Q: What does r²SCAN give for CuGeO3 (space group Pbam, orthorhombic)?
A: The E_f is -1.4 eV atom⁻¹.

Task: estimate the r²SCAN result for IrCu2 (space group P-3m1, trigonal).
Answer: E_f 0.1 eV atom⁻¹

Task: estimate the r²SCAN result for LaPdZn4 (space group Pmma, orthorhombic).
Answer: E_f -0.4 eV atom⁻¹

Task: estimate the r²SCAN result for La2Pd3Zn4Al (space group P-4m2, tetragonal).
Answer: E_f -0.6 eV atom⁻¹

Task: estimate the r²SCAN result for Mo3Fe2N (space group P4_132, cubic).
Answer: E_f -0.1 eV atom⁻¹

Task: estimate the r2SCAN+rVV10 result for C10H16N2O8Pd (space group P1).
Answer: E_f -0.6 eV atom⁻¹

Q: What does r2SCAN+rVV10 give for C14H9NOS (space group P21)?
A: The E_f is 0.0 eV atom⁻¹.

Q: What does r2SCAN+rVV10 give for OsBr6Cl2 (space group P21/c)?
A: The E_f is -0.2 eV atom⁻¹.

Task: estimate the r2SCAN+rVV10 result for C11H11N3O6S (space group Cc, monoclinic).
Answer: E_f -0.3 eV atom⁻¹

Task: estimate the r2SCAN+U+rVV10 result for CsErVBr6 (space group P312, trigonal).
Answer: E_f -1.8 eV atom⁻¹

Task: estimate the r2SCAN+rVV10 result for RbNa2PSe4 (space group P-42_1c, tetragonal).
Answer: E_f -1.0 eV atom⁻¹

Task: estimate the r²SCAN result for Fe2NiB (space group Pnma).
Answer: E_f -0.1 eV atom⁻¹

Q: What does r²SCAN give for Ca8Ru3N8 (space group C2/m, monoclinic)?
A: The E_f is -0.8 eV atom⁻¹.

Q: What does r²SCAN give for antiperovskite Fe3CuN?
A: The E_f is 0.0 eV atom⁻¹.

Task: estimate the r²SCAN result for IrPt3 (space group R-3m, rhombohedral).
Answer: E_f 0.0 eV atom⁻¹

Task: estimate the r2SCAN+U result for NaTl3Cu4Te2O12 (space group C2/m, monoclinic).
Answer: E_f -1.1 eV atom⁻¹

Task: estimate the r²SCAN result for RhPd7Cu4 (space group P-1).
Answer: E_f 0.0 eV atom⁻¹

Task: estimate the r²SCAN result for KNa2FeH6 (space group P-1, triclinic).
Answer: E_f -0.2 eV atom⁻¹

Task: estimate the r²SCAN result for Ta6Mo5Ga (space group Immm, orthorhombic).
Answer: E_f -0.2 eV atom⁻¹

Q: What does r²SCAN give for Gd4PdCd (space group F-43m)?
A: The E_f is -0.4 eV atom⁻¹.

Q: What does r2SCAN+rVV10 give for C12H6O3 (space group C2/c, monoclinic)?
A: The E_f is -0.1 eV atom⁻¹.

Task: estimate the r2SCAN+rVV10 result for MgGa2Se4 (space group R-3m, rhombohedral).
Answer: E_f -0.9 eV atom⁻¹

Task: estimate the r2SCAN+U result for Bi5FeTi3O15 (space group Cm, monoclinic).
Answer: E_f -2.1 eV atom⁻¹

Task: estimate the r2SCAN+rVV10 result for K8Bi2Po (space group Immm, orthorhombic).
Answer: E_f -0.7 eV atom⁻¹

Q: What does r²SCAN give for MnAu8In2 (space group Immm, orthorhombic)?
A: The E_f is -0.2 eV atom⁻¹.

Task: estimate the r2SCAN+U result for Ca3Cu3(AsO4)4 (space group P2_1/c, monoclinic).
Answer: E_f -1.9 eV atom⁻¹

Task: estimate the r²SCAN result for Y3CuAu3 (space group Imm2, orthorhombic).
Answer: E_f -0.8 eV atom⁻¹

Task: estimate the r²SCAN result for K2(PF6)F2 (space group C2/m, monoclinic).
Answer: E_f -2.7 eV atom⁻¹

Task: estimate the r2SCAN+rVV10 result for LaRuGeO (space group P4/nmm, tetragonal).
Answer: E_f -1.9 eV atom⁻¹

Q: What does r2SCAN+rVV10 give for C34H28N6O2 (space group P-1)?
A: The E_f is 0.0 eV atom⁻¹.

Q: What does r²SCAN give for Tm5Re2O12 (space group C2/m, monoclinic)?
A: The E_f is -3.3 eV atom⁻¹.

Task: estimate the r²SCAN result for LiAg5F6 (space group C2/m, monoclinic).
Answer: E_f -1.5 eV atom⁻¹